4H-SiC [P63mc], Er on C's site, on the 2a site with 4 Si neighbours at a mean 1.89 Å, with chemical potentials relative to the elements of 0 eV for Er and 0 eV for C by r²SCAN with HSE06 band edges (remark: an unsure finite-size correction; not converged with the cell's size; the guest's 4f shell is frozen; not checked against measurements) -> formation energy with Fermi level at valence band top (charge +5) 4.04 eV